First-principles data

r2SCAN+rVV10 run on Co(0001) clean surface, reaction Me* + H* → CH4 (ligand's removal by adsorbed hydrogen; following CH4 → Me* + H*), surface supercell of 0.84 nm² finished: transition-state Bader charge of the reacting C atom = -0.30 e, transition-state Bader charge of the reacting H atom = -0.09 e
r2SCAN+rVV10 run on otherwise clean InP(111)A 2×2 surface, reaction AsH2C(CH3)3(g) + CH3* → AsHC(CH3)3* + CH4(g) (exchange with a surface group; the molecule's H atom bonds to the surface group's C atom, and the rest of the molecule stays on the surface) at a surface In atom, neighbouring P site occupied by H, cell area 1.80 nm² finished: transition-state Bader charge of the reacting C atom = -0.40 e, transition-state Bader charge of the reacting As atom = 0.29 e, transition-state Bader charge of the reacting H atom = 0.14 e
r2SCAN+rVV10 run on H-terminated 4H-SiC(000-1) (one H per surface C atom), etch step (*Si)3CH + HF(g) → (*Si)3CF + H2(g) (HF replacing H), in-plane cell area of 0.98 nm² (remark: on the hexagonally stacked one of this polytype's two terraces; charges from the smooth valence density) finished: transition-state Bader charge q of the reacting carbon atom = -1.83 e, transition-state Bader charge q of the reacting fluorine atom = -0.69 e
r2SCAN+rVV10 run on clean (2×2)-reconstructed InN(0001) with indium adatoms, reaction C3H8(g) → CH(CH3)2* + H* (dissociative adsorption; CH(CH3)2 goes to the In adatom and H to the In rest atom) at an adatom and the nearest rest atom (bare In and bare In), surface supercell of 1.30 nm² finished: transition-state Bader charge of the reacting C atom = -0.16 e, transition-state Bader charge of the reacting H atom = -0.22 e